Simulation summary

CH3 adsorbed on Si-terminated MnP-type RhSi(011) (axes b < a < c) precovered with 4.4 CH2CHCH2 per nm², 1.58 nm² cell by rev-vdW-DF2 (remark: this method missed its lab check on clean surfaces; the layer rearranges into a higher form than its reference, and a lower one may exist) -> E_ads (negative if bound) -1.95 eV, shift in adsorption energy vs. the clean surface (positive if weaker) 0.68 eV